## Rh2CuAl (P4/mmm), point defect Ga_Al, 1/8 substitution
HSEsol results
DOS near E_F (about ±0.4 eV): 0.594 states/eV per atom

## RbAgSiF6 (P312), neutral Rb interstitial, 27-atom cell, from the pure elements
DFT-PBEsol results
formation energy: -0.49 eV

## BaMnRhP2 (I-4m2), (100) surface, 7.8 Å film
DFT-PBEsol results
average nearest-neighbor distance ⟨d_NN⟩: 2.437 Å
extent of the slab's atomic coordinates along the surface normal: 6.592 Å
smallest interatomic separation: 2.219 Å

## YGe (C2/c), neutral point defect Ge_Y, 32-site supercell, μ_Ge at the Ge-rich limit
hybrid DFT (HSE06) results
remark: doubtful: it includes the strain energy of another functional's geometry
formation energy: 1.17 eV

## MoFeIr6 (P4/mmm), point defect W_Mo, 1/4 substitution
PBEsol+DMFT results
remark: not the ground state
largest long-lived d-shell local moment in the paramagnetic state: 2.302 μB
maximum equal-time d-shell moment: 2.652 μB

## Ga2AlNAs2 (Cm), (010) surface, 5.6 Å film
r2SCAN+SOC results
conduction band minimum below the vacuum level: 4.41 eV

## InAl3As3Sb(010) surface (Cm), 4.2 Å thick
r2SCAN+D3(BJ) results
remark: doubtful: it includes the strain energy of another functional's geometry
surface formation energy: 0.68 J m⁻²

## VMo2TaS8 (P-6m2), neutral point defect v_S (site 4 of 4), cell size N_atoms = 36
rVV10 results
average outward relaxation of the first-neighbor shell around the defect: 0.343 Å
maximum host-atom displacement: 1.437 Å

## ZrTi3Au4In8 (I4/mmm)
SevenNet-0 (machine-learned potential) results
VRH shear modulus G: 12.89 GPa
Young's modulus (Voigt–Reuss–Hill average): 36.89 GPa
highest Gamma-point phonon wavenumber of the calculated cell: 180.2 1/cm
mixing energy relative to TiAuIn2 and ZrAuIn2 in the P4/mmm structure: 1.001 meV atom⁻¹
polycrystalline Poisson's ratio ν (Hill average): 0.431
aggregate compressional wave velocity V_P: 3.267 km s⁻¹

## Ti3VRu2Si4 (Amm2)
DFT-PBEsol results
E_form: -0.74 eV/atom

## S (P3_2), point defect Co_S (site 2 of 2), 1/27 substitution
DFT-PBEsol results
net spin magnetic moment per cell: 3 μB
largest single-site spin moment (m_max): 2.116 μB

## InGaS3 (P6_1), point defect Pb_In, 1/6 substitution
MACE-MPA-0 (machine-learned potential) results
substitutional energy: 1.04 eV